Simulation summary

Y3ScAl4 in Im-3m by PET-OMAD-S (machine-learned potential) => ΔEf -0.42 eV/atom
Hf2Nb2CN in P3m1, #156 by HSE06 (remark: doubtful: it includes the strain energy of another functional's geometry) => ΔEf -0.93 eV/atom
HfZrTi2V2Ru2 in P-4m2, #115 by PBEsol => ΔEf -0.24 eV/atom
Au2HgSiSeTe3 in P1, #1 by vdW-DF-cx (remark: doubtful: it includes the strain energy of another functional's geometry) => ΔEf 0.10 eV/atom
Pb2BeCd3Se6 in P3m1, #156 by PET-MAD-S 1.6 (machine-learned potential) => ΔEf -0.59 eV/atom
NbRhPtPd in P4mm, #99 by r²SCAN+rVV10 (remark: doubtful: it includes the strain energy of another functional's geometry) => ΔEf -0.37 eV/atom
Sc4PdCu2Ga in R-3m, #166 by MS-B86bl (remark: doubtful: it includes the strain energy of another functional's geometry) => ΔEf -0.56 eV/atom
CsRbNiC2 in P-6m2 by LDA => ΔEf 0.14 eV/atom
In3GaAl2Sb6 in Pmm2 by PBEsol => ΔEf -0.08 eV/atom
RuPt in Pmma by BEEF-vdW => ΔEf 0.11 eV/atom
Cr2TaMoC4 in Cm, #8 by PBEsol => ΔEf -0.09 eV/atom
CeScNi2Bi2 in P-4m2, #115 by r²SCAN (remark: doubtful: it includes the strain energy of another functional's geometry) => ΔEf -0.66 eV/atom
HfTe in P63/mmc, #194 by LDA => ΔEf -0.72 eV/atom
W2AlC in P63/mmc by r²SCAN+SOC => ΔEf 0.03 eV/atom
In3B3N4P2 in P3m1, #156 by PET-MAD-S 1.6 (machine-learned potential) (remark: doubtful: it includes the strain energy of another functional's geometry) => ΔEf 0.08 eV/atom
PdGeTe4 in P2/m by PET-OMAD-S (machine-learned potential) (remark: doubtful: it includes the strain energy of another functional's geometry) => ΔEf -0.12 eV/atom
In5N2As2Sb in Cm, #8 by PET-MAD-S 1.6 (machine-learned potential) => ΔEf -0.06 eV/atom
Rb2BaZn2S4 in P-1, #2, P-1 order with 25% unlike pairs by r²SCAN => ΔEf -1.37 eV/atom
TaPt2Se4Te2 in Cm, #8 by r²SCAN+rVV10 (remark: doubtful: it includes the strain energy of another functional's geometry) => ΔEf -0.50 eV/atom
AgAuGa2Se8 in P-1, #2 by r²SCAN+SOC (remark: doubtful: it includes the strain energy of another functional's geometry) => ΔEf -0.19 eV/atom
Nb2Ni3Si4 in P-3m1, #164 by PBEsol => ΔEf -0.34 eV/atom
La2Rh4PdAs3 in P-4m2 by MACE-MPA-0 (machine-learned potential) => ΔEf -0.88 eV/atom
CsLaSn2O6 in P4/mmm, #123 by r²SCAN => ΔEf -2.33 eV/atom
TaFeCo4 in F-43m, #216 by r²SCAN (remark: doubtful) => ΔEf -0.08 eV/atom